Simulation summary

BiTl (space group P4/mmm, No. 123) by r2SCAN+rVV10 => a-axis plasma energy ħω_p 7.23 eV, plasma energy along the b direction 7.23 eV, ωp (E ∥ c) 5.50 eV, ħω_p (largest principal component) 7.23 eV